First-principles data

Cu₃Mo in Pm3̄m by HSE06 (remark: not the ground state; doubtful) => volume 13.7 Å³/atom
RuTa₂ in I4/mcm by MS-PBEl (remark: doubtful: it includes the strain energy of another functional's geometry) => formation energy -0.11 eV/atom
BaSrCa2S8 in P2 by SOGGA => electron effective mass 0.59 m_e
ScYLa₂O₆ in R3 by PBEsol => longitudinal speed of sound in a polycrystal 5.839 km/s, transverse speed of sound in a polycrystal 2.891 km/s, elastic Debye temperature 393.2 K
Ga4Se3S5 in P1, +1.2% biaxial strain in the (001) plane by LDA => calculated band gap 0.79 eV
Cu₂MgSiS₃Se in Cm by PBEsol => transverse speed of sound in a polycrystal 2.710 km/s, elastic Debye temperature 339.5 K
RbAsCl₃F in P1 by PBEsol => mean electronic relative permittivity 2.750, long-wavelength refractive index (mean over directions) 1.658
AgCuAl2Te4 in I-42m by LDA => volume 27.9 Å³/atom
Al₃CoNb₃Ge₂ in P6̄2m by WC => density of states within about 0.2 eV of the Fermi level 0.428 states/eV per atom
Pb₅Se₄Te in C2/m, uniaxial [001] strain of -0.75% by HSE06 => lattice constant a 14.63 Å, lattice constant b 4.422 Å, lattice constant c 10.73 Å, density 8.109 g/cm³, mean distance to the nearest neighbour 3.082 Å, shortest distance from Te to its first shell of neighbours 3.196 Å
B1 AlAs by RPA@r2SCAN => formation energy -0.31 eV/atom [measured: AlAs (zincblende, F-43m): formation enthalpy = -116.3 kJ/mol (300 K)]
CdCaO₂ in P4/mmm by vdW-DF-cx => lowest optical phonon at the zone centre (negative if imaginary) 129.9 cm⁻¹
Pb2ZrNbO6 in R3m by PBEsol => lowest optical phonon at the zone centre (negative if imaginary) -78.03 cm⁻¹
Au₂HfSr in P4/mmm, fixed SrHfPd₂ cell by HISS => calculated band gap 0.00 eV
Ca2PtZn in Amm2 by PET-OMAD-S (machine-learned potential) => lowest optical phonon at the zone centre (negative if imaginary) 92.68 cm⁻¹
2H-AlCuO₂ in P6₃/mmc, -1% biaxial strain parallel to (112̄0) by DD-RSH-CAM => calculated smallest direct gap 5.053 eV
ZnMg₅Se₂Te₄ in P3m1 by PET-OMAD-S (machine-learned potential) => lowest optical phonon at the zone centre (negative if imaginary) 19.18 cm⁻¹
Ta4P4TeSe3 in C2 by PET-MAD-S 1.6 (machine-learned potential) => bulk modulus 108 GPa
Ru5Pb3 in Cmmm by PBEsol+DMFT => largest lasting moment of a d shell in the paramagnet 1.165 μB, largest instantaneous moment of a d shell 1.835 μB, mass enhancement of the quasiparticles 1.977
Ta₄Si₃GeS₄ in I4̄2m by rev-vdW-DF2 => density of states within about 0.4 eV of the Fermi level 0.416 states/eV per atom
Sn₃Pd₂ in P3̄m1 by MACE-MPA-0 (machine-learned potential) => shear modulus (Hill average) 13.37 GPa, Young's modulus (Hill average) 37.81 GPa, elastic constant C11 89.48 GPa, elastic constant C12 66.27 GPa, elastic constant C13 66.95 GPa, elastic constant C33 83.49 GPa
WSrBa₂O₆ in Fm3̄m, fixed Ba₂CaWO₆ cell by G0W0+BSE => binding energy of the lowest direct exciton 0.808 eV, refractive index at 589 nm with excitons 2.186
Mg₅Cd₂O₇ in R3m by SCAN+rVV10 => calculated smallest direct gap 0.585 eV
GeBiTe3 in R-3, +1.5% uniaxial strain along [1-100] by PET-OMat-S+D3(BJ) (machine-learned potential) => energy relative to the unstrained cell 0.771 meV/atom, uniaxial stress, positive in tension 0.521 GPa
PdAuIn2 in P4/mmm, at 5 GPa by SevenNet-l3i5 (machine-learned potential) (remark: doubtful: it relaxed to a cell whose proportions differ from the given one's by over 8%; without LO-TO splitting) => highest zone-center phonon 138 cm-1
InGa2Al3Sb6 in Pmm2 by PET-OMAD-S (machine-learned potential) => lowest optical phonon at the zone centre (negative if imaginary) 37.98 cm⁻¹, mean lattice thermal conductivity at 300 K 11.40 W/(m K), mean lattice thermal conductivity at 300 K with a single isotope of each element 11.50 W/(m K)
In₃Ti in I4/mmm by PET-OMAD-S (machine-learned potential) (remark: without LO-TO splitting) => highest zone-center phonon 192 cm-1
SnMnMg in P4/nmm by optPBE-vdW => magnetic moment 0.00 μB/atom
PtCuSbS2 in Cmc21 by PBEsol => density 7.904 g/cm³, mean distance to the nearest neighbour 2.335 Å, lattice constant a 3.877 Å, lattice constant b 15.92 Å, lattice constant c 6.054 Å, mean distance from the Sb site to its 4 nearest neighbours 2.556 Å
Ni7Al in I4/mmm, +1.5% biaxial strain in the (100) plane by HSE06 => calculated band gap 0.00 eV
Cd₂SnSSe₂ in P3m1 by PBEsol => density of states within about 0.2 eV of the Fermi level 0.104 states/eV per atom, shear modulus (Hill average) 28.83 GPa, Young's modulus (Hill average) 75.85 GPa, elastic constant C11 107.1 GPa, elastic constant C12 49.23 GPa, elastic constant C13 52.02 GPa
LuO₂ in Immm by SOGGA11-X => calculated smallest direct gap 7.409 eV